First-principles data

Q: What does RPBE on r2SCAN geometries give for the recoil ejection of HfF from the surface of fluorinated (001) surface of monoclinic HfO2, 7.6 bridging F per nm², with 0.9 O per nm² subsequently replaced by 2 F each (kick along the outward normal to the group HfF as a whole, which has 3 Hf-O and 3 Hf-F bonds to the surface and whose Hf lies 1.70 Å below the highest atom, 1.06 nm² cell at 0 K) (remark: not checked against measurements)?
A: The frozen-geometry removal energy E_rem of neutral HfF is 18.20 eV.

Task: estimate the PBEsol on r2SCAN geometries result for the recoil ejection of F from the surface of initially bare Al(110), then modified (added F: 8.9 per nm²) (kick along the outward normal to the F atom, which has 1 F-Al bond to the surface and is outermost, 0.90 nm² cell at 0 K) (remark: the same calculation in r2SCAN missed its lab check on differences between elements' cohesive energies).
Answer: energy cost of removing a neutral fluorine atom with all atomic positions fixed 7.32 eV

Q: What does PBEsol on r2SCAN geometries give for the recoil ejection of O from the surface of restructured form of amorphous Al2O3 with F (kick along the outward normal to the O atom, which has 2 O-Al bonds to the surface and lies 2.28 Å below the highest atom, 1.11 nm² cell at 0 K) (remark: not checked against measurements; a learned potential made the glass)?
A: The energy cost of removing a neutral oxygen atom with all atomic positions fixed is 9.31 eV.

Task: estimate the r2SCAN+rVV10 on r2SCAN geometries result for the recoil ejection of WH from the surface of initially bare W(110), then modified (added H: 21.2 per nm²) (kick along the outward normal to the group WH as a whole with ligands that it shared with its neighbours, which has 10 W-W, 3 W-H and 1 H-W bonds to the surface and whose W lies 1.21 Å below the highest atom, 0.85 nm² cell at 0 K) (remark: the same calculation in r2SCAN missed its lab check on differences between elements' cohesive energies).
Answer: frozen-geometry removal energy E_rem of neutral WH 11.87 eV